gaseous TiCl3(OCH2CF3), name: trichloro(2,2,2-trifluoroethoxo)titanium by ωB97M-V without VV10//ωB97X-D3(BJ) => permanent dipole moment (PDM) 2.70 D
gas-phase ion-pair formation e⁻ + Ge(OH)(hfac) → Ge(hfac)⁺ + OH⁻ + e⁻, hfac: hexafluoroacetylacetonato by B2GP-PLYP-D3(BJ)//ωB97X-D3(BJ) (remark: not checked against measurements) => thermodynamic threshold (T = 0 K) 9.15 eV
(-111) crystal plane of beta-phase ZrF4, as a surface, reaction Zr(acac)2* + F* + Hacac(g) → Zr(acac)3* + HF(g) at a top Zr atom (originally bonded to 6 F), 1.80 nm² cell by ωB97M-V//r²SCAN+rVV10 (remark: not checked against measurements) => reaction energy of the ligand's uptake -0.09 eV
wurtzite ZnO with 4.17% Cd on the cation sublattice, stress-free, one quasi-random Zn46Cd2O48 cell, single domain by r2SCAN (remark: not checked against measurements) => second-order elastic constant C11 205 GPa, second-order elastic constant C12 127 GPa, second-order elastic constant C13 112 GPa, second-order elastic constant C33 215 GPa, second-order elastic constant C44 37 GPa
InMe3 adsorbed on Si0.5Ge0.5(100), with OH on each dimer's Si and H on its Ge, on alternate sides of the row, coverage 0.82 per nm², intact by r²SCAN+rVV10 (remark: one random arrangement of the alloy; at best metastable, as a reacted form is lower in r2SCAN+rVV10) => Q_Bader(adsorbate), net 0.00 e, adsorption-induced vacuum level shift 0.26 eV
the reaction Ir(C2H4)2(acac)* → Ir(CH3C(O)CC(CH3)O)(C2H4)2* + H* on Ir(111), acac: acetylacetonate by harmonic transition-state theory on rev-vdW-DF2 (remark: this method missed its lab check on barriers; it probably has a faster way to split) => log₁₀ of the forward rate constant kf (s⁻¹) at 200 °C 8.8, log₁₀ of the forward rate constant kf (s⁻¹) at 300 °C 9.7, log₁₀ of the forward rate constant kf (s⁻¹) at 400 °C 10.4, log10 of the reverse rate coefficient in s⁻¹ per surface site at 300 °C, for unit coverages of the reacting species 4.0, log10 of the reactive sticking coefficient at 300 °C 0.0
hexagonal gallium mononitride (space group P63mc), Ge_N at the (0001) extrinsic stacking fault, charge -1 by PBEsol on r²SCAN geometries (remark: not checked against measurements) => dopant segregation energy at the site closest to the fault plane, taken from the side of the polar fault with the lower dopant energy, negative values meaning segregation is favored 0.007 eV, minimum segregation energy over sites near the planar fault, for the side of the polar fault on which the defect has the lower energy, negative if bound to the fault -0.029 eV
aqueous [Y(OH)(H2O)7]²⁺, dodecahedral, singlet by ωB97M-V/SMD//B3LYP-D4 with 12 explicit outer waters => average total charge on the outer waters (IAO analysis) 0.41 e
decomposition of chemisorbed or physisorbed SiCl2F to surface-bound SiClF and Cl on Co/Si-terminated CoSi(100) by r²SCAN+rVV10//rev-vdW-DF2 (remark: not checked against measurements; the slab's lower magnetic state isn't used) => ΔE_rxn (species adsorbed separately) 0.04 eV
amorphous In-Ga-Zn oxide (In:Ga:Zn = 1:1:2), O atom (bonded to 2 Ga and 1 Zn; 2.65 Å from the defect) at interstitial H (charge +1; as a hydroxyl; nearest metals Ga at 2.4 Å, Zn at 2.6 Å, Zn at 2.8 Å, Ga at 2.8 Å and In at 3.0 Å) by r2SCAN (remark: not checked against measurements; a learned potential made the glass; without the cell's charged background, about 0.2 eV higher per unit of positive charge; with the core hole its sign may differ) => initial-state O 1s core-level shift (CLS) from the mean O binding energy in the defect-free film -0.08 eV, defect-induced initial-state shift in the O 1s binding energy of the same atom 0.00 eV
the reactant complex of the gas-phase reaction Al(CH3)3 + Si(OH)(OSiH3)3 → Al(CH3)2(OH) + Si(CH3)(OSiH3)3, singlet; second reactant: a molecular model of a lone silanol; surface modeled: silica by ωB97X-D3(BJ) => S − S(separated reactants) at 298 K and 1 bar -196.2 J/(mol K), net Hirshfeld charge on the first reactant moiety -0.24 e
gas-phase reaction Ti(NEt2)(OMe)3 → Ti(OMe)3 + NEt2 by ωB97M-V//PBE0-D3(BJ) (remark: not checked against measurements; unsure, as CCSD(T) disagrees) => BDE at 298 K 273.5 kJ/mol, Gibbs free energy of reaction at 298 K and 1 bar 208 kJ/mol, Gibbs free energy of reaction at 500 K and 1 bar 162 kJ/mol, Gibbs free energy of reaction at 700 K and 1 bar 116 kJ/mol
O3(ads) → O2(ads) + O(ads) on the Ru(10-15) surface by r²SCAN+rVV10//rev-vdW-DF2 (remark: the same calculation in rev-vdW-DF2 missed its lab check; it probably has a faster way to split; no saddle, as the path falls straight to the products; further bonds break past the saddle) => ΔE_max of the proposed path vs. adsorbed reactant 0.19 eV, maximum energy along the proposed reaction path, relative to the gas-phase reactant -4.18 eV
isolated neutral Ar–Tc atom pair, lowest electronic state found, the interaction energy over the bare nuclei's repulsion by scalar-relativistic r²SCAN (remark: not checked against measurements; r2SCAN's free Tc atom has a configuration that isn't the lowest in CCSD(T)) => screening function of the repulsive pair potential at 0.9 Å 0.0152, screening function of the repulsive pair potential at 1 Å 0.0106, screening function of the repulsive pair potential at 1.1 Å 0.00759, screening function of the repulsive pair potential at 1.2 Å 0.00554, screening function of the repulsive pair potential at 1.3 Å 0.00402, screening function of the repulsive pair potential at 1.4 Å 0.00292
BN (space group F-43m), slip by 1/6[11-2] on (111), in the glide set, with 10×10²⁰ free electrons per cm³ by PBEsol on r²SCAN geometries (remark: not checked against measurements) => unstable stacking fault energy γ_usf with relaxation only normal to the slip plane 3491 mJ/m², γ-surface energy at the full slip vector, atoms relaxed only perpendicular to the slip plane 238 mJ/m²
beta-trisilicon tetranitride (space group P63/m), Mg dopant on a Si site complexed with the N vacancy, charge +1, Cs symmetry, local vibrational mode: the 2nd highest of 2, mostly of atoms other than the defect's Mg by RPBE at r²SCAN's lattice (remark: may lie within the host's longitudinal optical band) => harmonic wavenumber 1175 cm⁻¹
CoSi2 film grown by thermal ALD from sequential Co(CH2CHCH2)(CO)3 and SiH4 exposures, in that order, on Si-terminated CoSi2(111), doses: 10 Pa for 2 s then 100 Pa for 10 s, with 5 s purges by a mean-field microkinetic model on rev-vdW-DF2 (worse than guessing on published processes) (remark: this model missed its lab check; growth from the precursor alone may be false; the model has no sink for the precursor's carbon, so any that stays limits growth; self-limited growth, with solid C favoured) => net growth per cycle (GPC) of Co at 200 °C 1.7 atoms/nm², net growth per cycle (GPC) of Si at 200 °C 3.5 atoms/nm²
alpha-aluminum(III) oxide (space group R-3c), Y dopant on an Al site, charge 0, atom: O with 3 Al at 1.81 to 1.95 Å and 1 Y at 2.06 Å, 2.1 Å from the defect by HSE06 ΔSCF on r²SCAN geometries (remark: such values missed their lab check) => change in oxygen 1s binding energy from its perfect-crystal value -0.28 eV
a-InGaZnO4 at a low density of 4.75 g/cm³, O atom (bonded to 1 In and 2 Ga at 1.84 to 2.09 Å), defect-free, quenched sample 7 by r2SCAN (remark: such values missed their lab check; a learned potential made the glass) => NQCC C_Q for ¹⁷O 4.35 MHz, asymmetry parameter η of the electric field gradient tensor 0.13
CH3Cl adsorbed on Al-terminated θ-CuAl2(001) by detailed balance with unit sticking on optB88-vdW//rev-vdW-DF2 (remark: the same calculation in rev-vdW-DF2 missed its lab check on binding energies) => log10 of the thermal desorption rate constant k_des in s⁻¹ at 200 °C 11.1, log10 of the thermal desorption rate constant k_des in s⁻¹ at 300 °C 11.6, log10 of the thermal desorption rate constant k_des in s⁻¹ at 400 °C 11.9
gaseous CoCp(PH3)⁺, quartet, cation of: (cyclopentadienyl)(phosphine)cobalt by r²SCAN-D4//ωB97X-D3(BJ) (remark: the doublet is spin-contaminated, so the true gap may differ much) => ΔE_elec (doublet − quartet) 0.17 eV
gas-phase reaction Mo(cyclo[CH2CHCHCHCHCHCH])(CO)2 + SiF(OH)(OSiH3)2 → MoH(cyclo[CH2CHCHCHCHCHCH])(OSiF(OSiH3)2)(CO)2, second reactant: a molecular model of a silanol beside a fluoride; surface modeled: silica by transition-state theory with Eckart tunneling on PBE0-D3(BJ)//ωB97X-D3(BJ) (remark: not checked against measurements; overstated, as the saddle lies below the reactants) => log10 k_HPL at 100 °C (k in cm³/molecule/s) -15.3, log10 k_HPL at 200 °C (k in cm³/molecule/s) -15.8, log10 k_HPL at 300 °C (k in cm³/molecule/s) -16.1, log10 k_HPL at 400 °C (k in cm³/molecule/s) -16.3
isolated neutral Al–Re atom pair, lowest electronic state found, head-on collision, by centre-of-mass energy by scalar-relativistic ωB97M-V (remark: not checked against measurements; lacks spin-orbit coupling, which matters here) => distance of closest approach at 1 eV 1.912 Å, distance of closest approach at 3 eV 1.778 Å, distance of closest approach at 10 eV 1.558 Å, distance of closest approach at 30 eV 1.310 Å, distance of closest approach at 100 eV 1.030 Å
the reaction Ir(CH2CHCH2)* → Ir(CH2CHCH)* + H* on Si-terminated IrSi(011) (axes b < a < c) by r²SCAN+rVV10//rev-vdW-DF2 (remark: this method puts whole depositions too far uphill) => ΔE_rxn (species adsorbed separately) 0.36 eV
LuNi2Si2 (space group I4/mmm), averaged over orientations, single crystal with fully diffuse surfaces by PBEsol + a Boltzmann size-effect model (remark: not checked against measurements; its bulk resistivity comes from a calculation that missed its lab check) => resistivity of a 5 nm wide square wire at 295 K 37.3 μΩ-cm, resistivity of a 10 nm wide square wire at 295 K 27.0 μΩ-cm, resistivity of a 20 nm wide square wire at 295 K 21.8 μΩ-cm, resistivity of a 50 nm wide square wire at 295 K 18.7 μΩ-cm
splitting of chemisorbed SiBrCl into adsorbed SiCl and a bromine adatom on Si-terminated MoSi2(112) with the tetragonal structure by harmonic transition-state theory on r²SCAN+rVV10//rev-vdW-DF2 (remark: the same calculation in rev-vdW-DF2 missed its lab check on barriers; the surface itself rearranges) => log10 of the reverse rate coefficient in s⁻¹ per surface site at 300 °C, for unit coverages of the reacting species 7.1
decomposition of chemisorbed or physisorbed Al(C2H5)2Cl to surface-bound Al(C2H5)2 and Cl on Al/Ir-terminated IrAl(110) by rev-vdW-DF2 (remark: this method puts whole depositions too far uphill) => ΔE_rxn (species adsorbed separately) 0.21 eV
gas-phase DEA reaction e⁻ + GaCl → Ga⁻ + Cl by CCSD(T)//ωB97X-D3(BJ) (remark: not checked against measurements; an atom's spin-orbit lowering may be too small) => thermodynamic threshold (T = 0 K) 4.46 eV
SiOCH model surface of methylated a-SiO2 (2.8 Si-CH3/nm², 1.4 OH/nm²), reaction O-H* + Si(OH)(OtBu)3 → O-Si(OtBu)3* + H2O (Si(OH)(OtBu)3 = tris(tert-butoxy)(hydroxy)silane), 1.45 nm² cell by r²SCAN+rVV10 (remark: one patch of a glass that a learned potential made; the slab may have a lower form) => product-state length of the newly formed Si–O bond 1.64 Å
gaseous ZrCl3(NMe2), name: trichloro(dimethylamido)zirconium by binary-encounter-Bethe (BEB) theory on Hartree-Fock orbitals with an ωB97M-V threshold (remark: not checked against measurements; Hartree-Fock's electronic state may differ from DFT's) => peak electron-impact TICS 19.9 Å², energy of the electron-impact ionisation cross-section maximum 74 eV
the gas-phase dissociation GeMe2(SiH3) → GeMe(SiH3) + CH3 by r²SCAN-D4//ωB97X-D3(BJ) (remark: not checked against measurements) => bond dissociation energy (BDE) at 0 K 2.26 eV
amorphous-phase Ga2O3, O atom (bonded to 3 Ga; to 4 Ga without the defect; 1.96 Å from the defect) at an O vacancy (charge +2; the missing O was bonded to 3 Ga; nearest metals Ga at 1.9 Å, Ga at 2.1 Å, Ga at 2.3 Å, Ga at 3.0 Å and Ga at 3.1 Å) by r2SCAN (remark: such values missed their lab check; a learned potential made the glass; includes a lasting rearrangement of the glass) => NQCC C_Q for ¹⁷O 5.52 MHz, asymmetry parameter η of the electric field gradient tensor 0.63